First-principles data

* HfCp(NMe2)3 adsorbed on Ru(0001), with a full layer of H in fcc hollows, coverage 0.99 per nm², intact: r2SCAN+rVV10 (remark: at best metastable, as a reacted form is lower in r2SCAN+rVV10) surface distortion energy 0.01 eV, adsorbate deformation energy 0.18 eV, adsorbate-slab interaction energy, excluding deformation energies -1.19 eV, nonlocal dispersion contribution to the adsorption energy -0.92 eV
* surface reaction Al(CH$_{3}$)$_{3}$* + ScI$_{3}$* ⟶ Al(CH$_{3}$)$_{3}$I* + ScI$_{2}$* on the Al/Sc-terminated Al$_{3}$Sc(111) slab: harmonic transition-state theory on r2SCAN+rVV10//rev-vdW-DF2 (remark: the same calculation in rev-vdW-DF2 missed its lab check on barriers; an adsorbate has partly split; the saddle is only one stage's, and another may be higher; a lower minimum than the products' lies just after the saddle; DFT didn't follow the whole path) log10 of the reverse rate constant in s⁻¹ at 300 °C, per site at unit coverages 13.1
* (0001) plane of low quartz (α-SiO$_{2}$) with a silanol number of 9.7 OH/nm² (all geminal), ordered monolayer of the silanetriol C6H8O3Si (O-H* + R-Si(OH)3 → O-Si(OH)2R* + H2O, R = phenyl), coverage 4.87 molecules nm⁻², 2 per surface cell: rev-vdW-DF2 (remark: this kind of calculation missed its lab check; such tilts were far too large; the silanes aren't cross-linked; includes a rearrangement of the surface) average tail tilt angle from the surface normal 14 degrees
* bixbyite In2O3 [Ia-3], vacancy of O next to interstitial H, charge +1, C1 symmetry, atom: the defect's H, with 4 In as neighbours: DFT (r2SCAN) (remark: the H fills the vacancy) highest single-atom vibrational wavenumber with all other atoms frozen 1047 1/cm, ν̃_E (intermediate-stiffness axis, all other atoms fixed) 765 1/cm, single-atom vibrational frequency in the softest direction with all other atoms frozen 602 1/cm
* MoS$_{2}$ (2H polytype, P63/mmc) containing 7.7×10²⁰ V atoms per cm³ on 4.17% of its Mo lattice sites, neutral impurities arranged periodically in the bulk layered host, at the pure host's r2SCAN+rVV10 lattice constants: r2SCAN on r2SCAN+rVV10 geometries (remark: not checked against measurements) SOC-induced change in E$_{VBM}$ − E$_{F}$ (undoped host, rigid-band approximation, same hole concentration) 0.000 eV
* gas-phase ion-pair formation e⁻ + Si(NEt2) → Si⁻ + NEt2⁺ (rearranged) + e⁻: PBE0-D3(BJ)//ωB97X-D3(BJ) (remark: not checked against measurements) 0 K thermochemical threshold energy 7.54 eV
* amorphous InGaZnO_x (In/Ga/Zn molar ratio 2/2/1), H atom (of a hydroxyl; nearest O at 0.988 and 1.80 Å; its O has Zn at 2.08 Å (which has 4 O), Zn at 2.08 Å (5 O), In at 2.18 Å (5 O)) at interstitial H (charge +1; as a hydroxyl; nearest metals Zn at 2.5 Å, Zn at 2.6 Å, Ga at 2.7 Å, In at 2.7 Å and In at 2.9 Å): HSE06 on r2SCAN geometries (remark: such values missed their lab check, which had only other elements; a learned potential made the glass) ²H quadrupole coupling constant C_Q 0.227 MHz, η (EFG) 0.04
* Si$_{4}$O$_{5}$N$_{2}$ on (001) silicon, Si dangling bond (backed by three Si, a centre of the Pb family) near the interface, 0.9 Å into the Si from interface 1, total charge 0, reaction: Si-H → bare Si + H in a nearby bond: hybrid DFT (HSE06) (remark: one path at one site in one model; this method missed its lab check) ΔE‡ (forward) 2.55 eV, activation energy for the reverse reaction, E$_{a}$,r 0.55 eV, total-energy change from initial to final state 2.01 eV